crystal; space group; system; method; result; experiment
AgMgBr4; #2; -; r2SCAN+rVV10; "closest Ag–Br contact distance 2.61 Å; closest Mg–Br contact distance 2.61 Å"; -
chalcopyrite AgAlSe2; #122; V_Se defect; DD-RSH-CAM; "charge-state transition level (+2/0) referenced to the VBM 1.34 eV; charge-state transition level (+2/0) under the CBM 1.58 eV; charge-state transition level (0/−1) referenced to the VBM 2.36 eV; charge-state transition level (0/−1) under the CBM 0.55 eV; charge-state transition level (−1/−2) referenced to the VBM 2.90 eV; charge-state transition level (−1/−2) under the CBM 0.01 eV"; -
monoclinic HfO2; -; Sc_Hf–Ta_Hf complex; r2SCAN; "complex binding energy (Sc_Hf^{-1} + Ta_Hf^{+1} → (Sc_Hf–Ta_Hf)^{0}, positive means attraction) 0.28 eV; complex binding energy (Sc_Hf^{-1} + Ta_Hf^{0} → (Sc_Hf–Ta_Hf)^{-1}, positive means attraction) 0.05 eV; complex binding energy (Sc_Hf^{-1} + Ta_Hf^{-1} → (Sc_Hf–Ta_Hf)^{-2}, positive means attraction) -0.15 eV"; -
WZ GaAs; -; Se_As defect; HSE06; "charge-state transition level (+1/0) referenced to the VBM 1.34 eV; charge-state transition level (+1/0) under the CBM 0.00 eV"; GaAs (F-43m): defect level below the conduction band = 0.006 eV (for Se, donor, on As site), defect level below the conduction band = 0.0059 eV (for Se, donor, As site)